First-principles data

La3Pd2O7 (I4/mmm) | HSE06 (remark: doubtful: it includes the strain energy of another functional's geometry) | ΔEf -2.14 eV per atom
TiNi3SiGe (P-6m2) | PBEsol | ΔEf -0.32 eV per atom
PbCaZnS3 (Cmcm) | PET-MAD-S 1.6 (machine-learned potential) (remark: without LO-TO splitting) | maximum zone-center phonon frequency (no LO-TO splitting) 309 cm^-1
MnAu5Al (P4/mmm) | PBEsol | magnetic moment per atom 0.00 μ_B/atom
TiAl2 (Pmmn), +0.75% biaxial strain in the (001) plane | PBEsol | N(E) within ~0.2 eV of EF 0.711 states/eV per atom | elastic strain energy 0.885 meV per atom | average of the two in-plane principal stresses (tension taken as positive) 1.401 GPa
Ge9Si2C (P3m1) | PBEsol+D3(BJ) | N(E) within ~0.4 eV of EF 0.100 states/eV per atom
CaNi4Sb2 (R-3m) | PBEsol | computed band gap 0.00 eV
Zn3STe2 (P3m1), -0.5% uniaxial strain along [1-100] | HSE06 | me* 0.18 m_0
Rb2MgCdF6 (Fm-3m), +2% biaxial strain in the (001) plane, other dimensions held | r2SCAN (remark: doubtful: two programs disagree under PBEsol) | reciprocal of the direction-averaged inverse hole effective mass 2.895 m_0
La5YSe4 (I4/m) | PBEsol | N(E) within ~0.2 eV of EF 0.988 states/eV per atom
UAgCu4 (F-43m) | PBEsol (remark: not the ground state) | lattice constant a 7.034 Å | density 11.45 g/cm³ | mean distance to the closest neighbouring atom 2.613 Å [lab value: a = 7.115 Å (AuBe5 type)]
MnCo5Ga2 (I4/mmm) | PBEsol+DMFT | largest long-lived d-shell local moment in the paramagnetic state 3.217 μB | highest instantaneous on-site magnetic moment of the d electrons 3.455 μB